{"formula": "Ho2CF2", "sg": "P-3m1", "xc": "HSE06 hybrid DFT", "largest spin moment on one atom [μB]": 3.966}
{"formula": "Dy1 Li1 Se2", "sg": "R-3m, #166", "case": "(11-20) surface, 4.0 Å slab", "xc": "PBEsol+D3(BJ)+U", "largest spin moment on one atom [μB]": 4.959}
{"formula": "As2 Cu1 Mg2 O8", "sg": "P-1, #2", "xc": "PBEsol+U+D3(BJ)", "largest spin moment on one atom [μB]": 0.669}
{"formula": "O6 Ru1 Sr2 Ta1", "sg": "Fm-3m, #225", "xc": "HSE06 hybrid DFT", "largest spin moment on one atom [μB]": 0.824}
{"formula": "Al1 B2 In1 N4", "sg": "Pmm2, #25", "case": "neutral vacancy on the B sublattice (VB), 32 atoms per supercell", "xc": "r2SCAN meta-GGA", "remark": "doubtful", "largest spin moment on one atom [μB]": 0.457}
{"formula": "FeC6N6H8O2", "sg": "C2/m", "xc": "rVV10", "largest spin moment on one atom [μB]": 3.485}
{"formula": "Mn2 O6 Ti1", "sg": "P-31m, #162", "case": "(10-10) surface, 16.5 Å slab", "xc": "DFT (PBEsol)", "remark": "not the ground state", "largest spin moment on one atom [μB]": 2.441}
{"formula": "davemaoite (monocalcium silicate)", "sg": "Pm-3m, #221", "case": "substitutional Co on the Ca site (CoCa), with 25% cobalt", "xc": "r2SCAN meta-GGA", "remark": "doubtful: the cell's symmetry or starting geometry may have kept it from a lower structure", "largest spin moment on one atom [μB]": 2.742}
{"formula": "LuFeNO", "sg": "P4/mmm", "case": "(110) surface, 9.2 Å film", "xc": "HSE06 hybrid DFT", "largest spin moment on one atom [μB]": 3.621}
{"formula": "RbFeS2O8", "sg": "P-3", "case": "neutral Fe interstitial, 36-atom cell", "xc": "r²SCAN+rVV10", "remark": "not the ground state; doubtful: the run may have ended in a false, metastable or unconverged electronic or spin state", "largest spin moment on one atom [μB]": 3.772}
{"formula": "Cd1 Se4 Zn3", "sg": "P-4m2, #115", "case": "substitutional Sb on the Zn site (SbZn) (site 1 of 2), with 4.17% antimony", "xc": "r²SCANh", "largest spin moment on one atom [μB]": 0.014}
{"formula": "Co2 Ge3 O8", "sg": "C2/m, #12", "case": "substitutional Al on the Ge site (AlGe) (site 2 of 2), 1 out of 6", "xc": "r2SCAN meta-GGA", "remark": "doubtful: the run may have ended in a false, metastable or unconverged electronic or spin state", "largest spin moment on one atom [μB]": 2.699}
{"formula": "La1 Na5 O16 W4", "sg": "I4₁/a, #88", "case": "substitutional Mg on the Na site (MgNa) (6-fold site), 1 out of 10", "xc": "HSE06 hybrid DFT", "remark": "doubtful: two programs disagree under PBEsol", "largest spin moment on one atom [μB]": 0.398}
{"formula": "Al3 Cr1 Mg2 S8", "sg": "R-3m, #166", "xc": "r2SCAN meta-GGA", "largest spin moment on one atom [μB]": 3.009}
{"formula": "NpO2", "sg": "Fm-3m", "case": "(110) surface, 7.5 Å film", "xc": "PBEsol+U", "largest spin moment on one atom [μB]": 3.096}
{"formula": "C2 N2 Ni1 Se2", "sg": "C2/m, #12", "xc": "HSE06 hybrid DFT", "largest spin moment on one atom [μB]": 1.530}
{"formula": "Co1 Fe3 Mn1", "sg": "Cmmm, #65", "case": "(100) surface, 7.9 Å slab", "xc": "HISS", "largest spin moment on one atom [μB]": 3.817}
{"formula": "Bi1 Cu2 O4", "sg": "I4₁/a, #88", "xc": "HSE03", "largest spin moment on one atom [μB]": 0.480}
{"formula": "BaV2F6", "sg": "P-31m", "xc": "DFT (PBEsol)", "remark": "not the ground state", "largest spin moment on one atom [μB]": 2.365}
{"formula": "Co2 Y1 Zr1", "sg": "P4/mmm, #123", "case": "(110) surface, 4.5 Å slab", "xc": "DFT (PBEsol)", "largest spin moment on one atom [μB]": 0.000}
{"formula": "F6 Mg1 Mn1 Rb2", "sg": "Fm-3m, #225", "xc": "mBEEF", "largest spin moment on one atom [μB]": 4.649}
{"formula": "AgMnO2", "sg": "C2/m", "case": "(010) surface, 8.6 Å film", "xc": "r2SCAN meta-GGA", "remark": "not the ground state", "largest spin moment on one atom [μB]": 3.528}
{"formula": "Ca2 Cu1 Fe1 O3 Se1", "sg": "P4/nmm, #129", "case": "(100) surface, 7.6 Å slab", "xc": "HSE03", "largest spin moment on one atom [μB]": 3.996}
{"formula": "Bi1 Mg15 Te16", "sg": "I-43m, #217", "xc": "DFT-LDA", "remark": "doubtful", "largest spin moment on one atom [μB]": 0.001}